DFT results

α-quartz SiO2 [P3221], Al on Si's site next to a vacancy of O, charge +1, atom: O with 3 Si at 1.77 to 1.82 Å, 1.8 Å from the defect
functional: r2SCAN ΔSCF
remark: such values missed their lab check
final-state term of the O 1s CLS (referenced to the defect-free bulk): -0.40 eV

hydroxylated wurtzite ZnO(0001) surface with 5.6 OH per nm² in bridge sites, surface O atom (bonded to Zn, and to Si of the adsorbate; 0.1 Å above the adsorbate-free surface's top heavy atom) beside the adsorbed product of the step O-H* + SiH2Cl2 → O-SiH2Cl* + HCl, surface coverage 0.92 nm⁻²
functional: r2SCAN ΔSCF on r2SCAN+rVV10 geometries
remark: its lab check passed, but had no case like this; the slab has an unscreened polarization field; the product may have lower forms
O 1s core-level shift from the substrate line (final-state part only): 0.69 eV